r2SCAN meta-GGA predicts that an ordered alloy with Bi on 1 of 8 P sites in InP [F-43m] (neutral In8P7Bi cell of symmetry F-43m, in tension along [111], other stresses relaxed) has a separation of the indium–phosphorus neighbours most extended by the load at 12.5% applied tensile strain of 2.901 Å, a separation of the indium–phosphorus neighbours most extended by the load at 15% applied tensile strain of 3.024 Å, a separation of the indium–phosphorus neighbours most extended by the load at 16.2% applied tensile strain of 3.097 Å and a separation of the indium–phosphorus neighbours most extended by the load at 17.5% applied tensile strain of 3.204 Å.